Calculations on La3Pd8Ga3 (space group C2/m) with r2SCAN yield a plasma energy of 3.12 eV, a root-mean-square Fermi velocity of 4.21 ×10⁵ m/s, an interconnect figure of merit ρλ of 22.9 ×10⁻¹⁶ Ω m², a lowest plasma frequency ω_p of 2.61 eV, a maximum plasma frequency of 3.74 eV and a ρλ product along the best axis of 16.9 ×10⁻¹⁶ Ω m². With r2SCAN, we obtain for NiInTiS3 (space group P21/m) a plasma energy of 1.64 eV, a root-mean-square Fermi velocity of 2.15 ×10⁵ m/s, an interconnect figure of merit ρλ of 42.8 ×10⁻¹⁶ Ω m², a lowest plasma frequency ω_p of 0.79 eV, a maximum plasma frequency of 2.42 eV and a ρλ product along the best axis of 20.6 ×10⁻¹⁶ Ω m². With r2SCAN, we obtain for MnAuGa (space group P-6m2) a plasma energy of 4.55 eV, a root-mean-square Fermi velocity of 6.07 ×10⁵ m/s, an interconnect figure of merit ρλ of 16.0 ×10⁻¹⁶ Ω m², a lowest plasma frequency ω_p of 3.96 eV, a maximum plasma frequency of 4.82 eV and a ρλ product along the best axis of 15.4 ×10⁻¹⁶ Ω m². With r2SCAN, we obtain for RhPt3Ge4 (space group Pm) a plasma energy of 3.88 eV, a root-mean-square Fermi velocity of 5.86 ×10⁵ m/s, an interconnect figure of merit ρλ of 20.7 ×10⁻¹⁶ Ω m², a lowest plasma frequency ω_p of 3.51 eV, a maximum plasma frequency of 4.50 eV and a ρλ product along the best axis of 17.4 ×10⁻¹⁶ Ω m². With r2SCAN, we obtain for Ca4Ni (space group Ibam) a plasma energy of 2.83 eV, a root-mean-square Fermi velocity of 3.78 ×10⁵ m/s, an interconnect figure of merit ρλ of 24.9 ×10⁻¹⁶ Ω m², a lowest plasma frequency ω_p of 2.69 eV, a maximum plasma frequency of 3.06 eV and a ρλ product along the best axis of 22.1 ×10⁻¹⁶ Ω m². With r2SCAN, we obtain for CaLaNi17 (space group R3m) a plasma energy of 3.14 eV, a root-mean-square Fermi velocity of 2.27 ×10⁵ m/s, an interconnect figure of merit ρλ of 14.8 ×10⁻¹⁶ Ω m², a lowest plasma frequency ω_p of 3.00 eV, a maximum plasma frequency of 3.39 eV and a ρλ product along the best axis of 12.1 ×10⁻¹⁶ Ω m². Calculations on MgNbRuIr (space group F-43m) with r2SCAN yield a plasma energy of 1.12 eV, a root-mean-square Fermi velocity of 5.78 ×10⁵ m/s and an interconnect figure of merit ρλ of 246 ×10⁻¹⁶ Ω m². Calculations on Mg2Rh2Si (space group P4/mbm) with r2SCAN yield a plasma energy of 4.87 eV, a root-mean-square Fermi velocity of 5.83 ×10⁵ m/s, an interconnect figure of merit ρλ of 13.3 ×10⁻¹⁶ Ω m², a lowest plasma frequency ω_p of 3.75 eV, a maximum plasma frequency of 6.56 eV and a ρλ product along the best axis of 7.72 ×10⁻¹⁶ Ω m². Calculations on V3Co20B6 (space group Fm-3m) with r2SCAN yield a plasma energy of 2.21 eV, a root-mean-square Fermi velocity of 1.48 ×10⁵ m/s, an interconnect figure of merit ρλ of 18.8 ×10⁻¹⁶ Ω m² and a spin polarisation of the current of 50 %. Calculations on Ti8NbBi2 (space group C2/m) with r2SCAN yield a plasma energy of 1.12 eV, a root-mean-square Fermi velocity of 1.49 ×10⁵ m/s, an interconnect figure of merit ρλ of 61.7 ×10⁻¹⁶ Ω m², a lowest plasma frequency ω_p of 0.71 eV, a maximum plasma frequency of 1.31 eV and a ρλ product along the best axis of 47.0 ×10⁻¹⁶ Ω m². Calculations on YAg2Zn2 (space group I4/mmm) with r2SCAN yield a plasma energy of 6.14 eV, a root-mean-square Fermi velocity of 7.59 ×10⁵ m/s, an interconnect figure of merit ρλ of 10.3 ×10⁻¹⁶ Ω m², a lowest plasma frequency ω_p of 6.07 eV, a maximum plasma frequency of 6.18 eV and a ρλ product along the best axis of 9.89 ×10⁻¹⁶ Ω m². With r2SCAN, we obtain for CaRu2 (space group Cmcm) a plasma energy of 3.62 eV, a root-mean-square Fermi velocity of 2.97 ×10⁵ m/s, an interconnect figure of merit ρλ of 12.3 ×10⁻¹⁶ Ω m², a lowest plasma frequency ω_p of 3.25 eV, a maximum plasma frequency of 4.02 eV and a ρλ product along the best axis of 10.0 ×10⁻¹⁶ Ω m². With r2SCAN, we obtain for V2Ga3 (space group P4/m) a plasma energy of 2.80 eV, a root-mean-square Fermi velocity of 3.07 ×10⁵ m/s, an interconnect figure of merit ρλ of 20.9 ×10⁻¹⁶ Ω m², a lowest plasma frequency ω_p of 2.41 eV, a maximum plasma frequency of 3.44 eV and a ρλ product along the best axis of 14.5 ×10⁻¹⁶ Ω m². Calculations on Ru2TaGe (space group I4/mmm) with r2SCAN yield a plasma energy of 3.19 eV, a root-mean-square Fermi velocity of 3.76 ×10⁵ m/s, an interconnect figure of merit ρλ of 19.4 ×10⁻¹⁶ Ω m², a lowest plasma frequency ω_p of 2.34 eV, a maximum plasma frequency of 3.54 eV and a ρλ product along the best axis of 15.4 ×10⁻¹⁶ Ω m². With r2SCAN, we obtain for ScAu8Zn2 (space group C2/m) a plasma energy of 4.72 eV, a root-mean-square Fermi velocity of 8.13 ×10⁵ m/s, an interconnect figure of merit ρλ of 18.9 ×10⁻¹⁶ Ω m², a lowest plasma frequency ω_p of 4.29 eV, a maximum plasma frequency of 4.93 eV and a ρλ product along the best axis of 17.5 ×10⁻¹⁶ Ω m². Calculations on Ag3SnTe2 (space group C2/m) with r2SCAN+rVV10 yield a plasma energy of 1.33 eV, a root-mean-square Fermi velocity of 5.20 ×10⁵ m/s, an interconnect figure of merit ρλ of 153 ×10⁻¹⁶ Ω m², a lowest plasma frequency ω_p of 1.20 eV, a maximum plasma frequency of 1.40 eV and a ρλ product along the best axis of 126 ×10⁻¹⁶ Ω m².